crystal, case, functional, remark, net spin within the atom's Voronoi cell [electrons]
4H-SiC, "N_{i}-F_{C} complex, 4H polytype, charge +1, spin 1/2, on the hexagonal site of C, about Cs symmetry, nucleus: Si with 4 C at 1.88 to 1.90 Å, 3.02 Å from the atom with the most spin, mean of 2 alike", DD-PBE0 on HSE06 geometries, "a lower, rearranged state exists", 0.000